Computed values

DFT-r2SCAN gives dellaite (Ca6Si3O11(OH)2) a splitting of the top two valence bands of 0.01 eV. r²SCAN+rVV10 predicts that ordered SI0.5Cl0.5 [P-1] has a splitting of the top two valence bands of 0.01 eV.